Calculated properties

Crystal; Symmetry; Case; Theory; Remark; Result
intermetallic FePd2Au2; I4/mmm, No. 139; -; r²SCAN; -; "σ_abs/V for a small spherical nanoparticle in water at λ = 400–700 nm 18 μm²/μm³; σ_abs/V for a small spherical nanoparticle in water at λ = 700–1350 nm 3.6 μm²/μm³"
calcium nickel carbide CaNi4C; P6/mmm, No. 191; -; r²SCAN; -; "shortest Ni–C bond length 1.94 Å; Ni–Ni nearest-neighbor distance 2.49 Å; shortest Ca–Ni bond length 2.82 Å"
cesium bismuth cadmium chloride CsBiCdCl6; P312, No. 149; -; r²SCAN+rVV10; -; "E above hull 36 meV/atom; crystal binding energy relative to isolated atoms 2.95 eV per atom; ρ 3.50 g/cc; spin-orbit-corrected formation energy per atom -1.507 eV per atom"
manganese iron silicide MnFe3Si8; P4/mmm, No. 123; -; r²SCAN; metallic, and in good metals electrons carry most of the heat; "K/G 1.53; longitudinal speed of sound 8.47 km s⁻¹; sound velocity vT (shear mode) 5.01 km s⁻¹; mean sound speed 5.55 km s⁻¹; Debye temperature 714 K; minimum lattice contribution to the thermal conductivity 1.9 W m-1 K-1"
NaLiGaBr3; P21/m; -; r²SCAN+rVV10; -; average electron effective mass 0.68 m₀
Ti2Co3Ni; R-3m; -; r²SCAN; -; "product of resistivity and electron mean free path along the least favourable axis 11.8 ×10⁻¹⁶ Ω m²; spin polarization of the current 28 %"
Sc8FeGa2; C2/m; -; r²SCAN; -; "Vzz(Fe) -4.71 ×10²¹ V/m²; iron electric field gradient (EFG) asymmetry parameter 0.50; Vzz(Ga) -2.65 ×10²¹ V/m²; gallium electric field gradient (EFG) asymmetry parameter 0.72; Ga NQCC (absolute value) 11.0 MHz; highest nuclear quadrupole resonance frequency of gallium 5.93 MHz"
sodium copper actinium fluoride NaCu2AcF8; I422, No. 97; -; r²SCAN+U; -; "calculated direct gap Eg^dir 3.74 eV; calculated band gap with SOC 3.61 eV"
CaPd2GeSi; I4mm, No. 107; -; r²SCAN; -; "elastic constant C11 160 GPa; elastic constant C12 58.6 GPa; elastic constant C13 88.6 GPa; elastic constant C33 167 GPa; elastic constant C44 46.9 GPa; elastic constant C66 27.1 GPa"
intermetallic V5W2Cr; I4/mmm, No. 139; -; r²SCAN; -; calculated band gap with SOC 0.00 eV
YAu2Zn6; P4/mmm; -; r²SCAN; -; E_f -0.33 eV per atom
intermetallic La2Cu3InAl4; P-4m2, No. 115; -; r²SCAN; -; "ωp 4.47 eV; root-mean-square Fermi velocity 6.21 ×10⁵ m/s; resistivity–mean free path product (ρλ) 16.0 ×10⁻¹⁶ Ω m²; minimum unscreened plasma frequency 3.30 eV; maximum plasma energy ħω_p 4.96 eV; product of resistivity and electron mean free path along the most favourable axis 13.1 ×10⁻¹⁶ Ω m²"
Na2PSe2S; C2/m, No. 12; -; r²SCAN+rVV10; -; "average atomic basin volume of sodium from Bader analysis 9.6 Å^3; average atomic basin volume of phosphorus from Bader analysis 13.6 Å^3; average atomic basin volume of selenium from Bader analysis 39.2 Å^3; average atomic basin volume of sulfur from Bader analysis 34.4 Å^3"
yttrium scandium sulfide YScS; P3m1, No. 156; -; r²SCAN; -; "imaginary dielectric function ε2 (interband only) at 0.5 eV 38; imaginary dielectric function ε2 (interband only) at 0.75 eV 31; imaginary dielectric function ε2 (interband only) at 1 eV 29; imaginary dielectric function ε2 (interband only) at 1.25 eV 23; imaginary dielectric function ε2 (interband only) at 1.5 eV 13; imaginary dielectric function ε2 (interband only) at 2 eV 11"
sodium europium sulfide NaEuS2; R-3m, No. 166; -; r²SCAN; -; "shear modulus μ 26.3 GPa; elastic modulus 65.2 GPa; Poisson's ratio 0.24; ρ 4.17 g/cc; bulk modulus 40.7 GPa; universal anisotropy 0.41"
Cs5Sb2I2; Cmce, No. 64; Sb-121 Moessbauer spectrometry; r²SCAN+rVV10; -; "δIS (Sb, rel. to InSb) -0.07 mm/s; quadrupole coupling eQV_zz at the Sb site 13.72 mm/s; Vzz(Sb) -31.3 ×10²¹ V/m²; antimony electric field gradient (EFG) asymmetry parameter 0.77"
yttrium magnesium palladium silicide YMgPd5Si2; P4/mmm, No. 123; -; r²SCAN; -; "CIELAB lightness L* 82; colour parameter a* -1; b* (CIELAB color) 3; C* 3"
potassium thallium gold chloride K2TlAuCl6; P-1, No. 2; -; r²SCAN+rVV10; -; E_f -1.35 eV per atom
intermetallic Y11Ir4In9; Cmmm, No. 65; -; r²SCAN; -; "In 5p electron count per atom (filled states) 2.3; occupied In 5p band centre relative to EF -2.23 eV"
intermetallic SrIr2; P63/mmc, No. 194; -; r²SCAN; -; "average atomic basin volume of strontium from Bader analysis 15.7 Å^3; average atomic basin volume of iridium from Bader analysis 20.6 Å^3"
Sc5BS4; I4/m, No. 87; -; r²SCAN; -; "optical reflectivity R at 450 nm 29 %; optical reflectivity R at 550 nm 33 %; optical reflectivity R at 633 nm 35 %; optical reflectivity R at 650 nm 35 %"
La4RhAsTe2; P2/m, No. 10; -; r²SCAN+rVV10; -; calculated band gap Eg 0.00 eV
tungsten arsenide W2As3; C2/m, No. 12; -; r²SCAN; -; "average atomic basin volume of tungsten from Bader analysis 15.0 Å^3; average atomic basin volume of arsenic from Bader analysis 19.1 Å^3"
lanthanum nitride La3N2; R-3m, No. 166; -; r²SCAN+rVV10; -; E_f -1.29 eV per atom